Computed values

When monoclinic NaRuP2O7 [C2] is calculated with r2SCAN meta-GGA, the electron effective mass at 26° from the normal to the ab plane is 2.8 mₑ, the electron effective mass along b is 3.4 mₑ and the me* at 4° from [10−1] is 4.6 mₑ.
When tetragonal In8Ga3Sn4 [P-4m2] is calculated with r2SCAN meta-GGA, the closest Ga–Sn contact distance is 2.96 angstrom, the closest In–Ga contact distance is 2.96 angstrom and the dNN(In–In) is 3.27 angstrom.
When orthorhombic SrSn2Se3 [Pmc2_1] is calculated with r²SCAN+rVV10, the average QTAIM charge of Sr is 1.49 e, the average QTAIM charge of Sn is 0.85 e and the average QTAIM charge of Se is -1.06 e.
When trigonal KLiNpCl6 [P-31c] is calculated with HSE06 hybrid DFT, the calculated minimum direct band gap is 3.70 eV.